Computed values

Crystal & Symmetry & Case & Functional & Remark & Result & experiment \\
\hline
nickelous oxide & No. 166 & neutral missing O atom, simulation box of 28 atoms & vdW-DF2 & - & net spin magnetic moment per cell 0.000 μ_B; maximum atom-resolved spin moment 1.337 μ_B & - \\
Bi2Sb2Se3Te3 & No. 6 & free-standing 2D crystal, 1 ML & PBE+D3(BJ) & doubtful & CBM depth below vacuum 4.33 eV & - \\
ScGa3O6 & No. 146 & - & PBEsol & doubtful: two programs disagree under PBEsol & hole effective mass (harmonic mean over directions) 1.894 m0 & - \\
Nb5VN6 & No. 174 & - & r²SCAN & - & D_calc 7.480 g/cm³; average nearest-neighbor distance ⟨d_NN⟩ 2.070 Å; unit cell dimension a 5.179 Å; length of lattice vector c 5.730 Å; average nearest-neighbor distance around Nb (CN = 3) 2.106 Å & - \\
RuCuAl4 & No. 166 & (11-20) surface, 8.2 Å thick & PET-MAD-S 1.6 (machine-learned potential) & - & surface energy σ 1.44 J/m^2 & - \\
bct elemental tin & No. 139 & (100) surface, 9.9 Å thick & PBE & doubtful: it includes the strain energy of another functional's geometry & surface energy σ 0.38 J/m^2 & Sn (I41/amd): mean surface energy = 0.68 J/m² (at the melting point) \\
Cu2InAl3 & No. 42 & - & optB88-vdW & - & average DOS within approximately ±0.4 eV of the Fermi level 0.333 states/eV per atom & - \\
double perovskite strontium nickel tungstate & No. 87 & (100) surface, 11.2 Å thick & r2SCAN+rVV10 & not the ground state & ionization potential (IP) 5.25 eV & - \\
Ti4SSe7 & No. 6 & P dopant on a Se site (site 7 of 7), 1 out of 28 & LDA & doubtful: it includes the strain energy of another functional's geometry & ΔE_sub 1.03 eV & - \\
In2AsSb & No. 166 & (11-20) surface, 4.1 Å thick & PBE & - & surface energy σ 0.33 J/m^2 & - \\
Li2GaPTe & No. 123 & Ge dopant on a P site, 1 out of 5 & PBE & doubtful & ΔE_sub 1.06 eV & - \\
CdInAlO4 & R3m & (11-20) surface, 8.4 Å film & RPBE & - & CBM depth below vacuum 4.45 eV & - \\
gold & - & (110) surface, 5.7 Å thick & LDA & - & E_vac − E_F 5.38 eV & work function = 5.2 eV (fcc, single crystal, (110) face) \\
A15 Nb3Ga & No. 223 & - & WC & - & average DOS within approximately ±0.4 eV of the Fermi level 1.300 states/eV per atom & - \\
Ga2NP & No. 156 & (11-20) surface, 7.0 Å thick & PET-OMAD-S (machine-learned potential) & - & surface energy σ 0.46 J/m^2 & - \\
CaH2O2 & No. 164 & free-standing 2D crystal, 4L & optB86b-vdW & - & CBM depth below vacuum 1.53 eV & - \\
Mg3ZnSe4 & No. 166 & - & PBEsol & - & lowest q = 0 optical phonon frequency ν_opt (minus sign if imaginary) 52.19 cm⁻¹ & - \\
HfTa4C5 & R-3m & - & r²SCAN & - & average DOS within approximately ±0.4 eV of the Fermi level 0.270 states/eV per atom & - \\
WSeTe & Pm & - & PBE+D3(BJ) & - & heat of formation -0.31 eV atom⁻¹ & - \\
ZrO2 & Pca21 & (100) surface, 7.9 Å film & PBEsol & - & average nearest-neighbor distance ⟨d_NN⟩ 2.021 Å; separation of the film's two opposite outermost atomic planes 7.169 Å; minimum atomic pair distance r_min 2.015 Å & - \\
CdFeO2 & No. 98 & - & PBE+U & - & magnetization M 1.00 μB per atom & - \\
NaYAgIn & P4mm & - & LDA & doubtful & mean Fermi speed 3.461 10⁵ m/s & - \\
Ga2AlP3 & Imm2 & (100) surface, 5.8 Å film & HSE06@PBE & - & calculated direct band gap 1.433 eV & - \\
C54-titanium disilicide & - & Mo dopant on a Ti site, 1 out of 12 & SevenNet-l3i5 (machine-learned potential) & - & ΔE_sub 0.00 eV & - \\
Hf2SSe3 & No. 156 & neutral antisite Se on the S sublattice, biaxially strained by -2% in the (0001) plane, supercell of 24 atoms, pure-element chemical potentials & PBE+D3(BJ) & - & formation energy E_f 0.58 eV & - \\
MgZn3O4 & P3m1 & neutral Zn vacancy (site 1 of 3), 32-atom cell & PBEsol & - & average outward movement of the atoms coordinating the defect site 0.188 Å; maximum host-atom displacement Δr_max 0.346 Å & - \\
lithium gallium disulfide & No. 122 & Cl dopant on a S site, 1 out of 16 & PBE & - & ΔE_sub 1.03 eV & - \\
zirconium titanate & No. 13 & (001) surface, 10.2 Å thick & WC & - & ionization potential (IP) 6.11 eV & - \\
LiAsSe2 & No. 12 & (110) surface, 16.2 Å thick & r²SCAN & doubtful: the cells may differ in a second way, such as a distortion that only some of them made, so their differences needn't come from the stated change & CBM depth below vacuum 4.69 eV & - \\
SrCd2Sb2 & - & (11-20) film, about 9 Å thick & PBE+D3(BJ) & - & calculated direct band gap 0.608 eV & - \\
In3Ga2As5 & No. 44 & - & SevenNet-l3i5 (machine-learned potential) & - & lowest q = 0 optical phonon frequency ν_opt (minus sign if imaginary) 48.01 cm⁻¹ & - \\
platinum ditelluride & No. 164 & neutral missing Te atom, platinum-rich, 27 atoms/cell & PBE+D3(BJ) & - & formation energy E_f 1.66 eV & - \\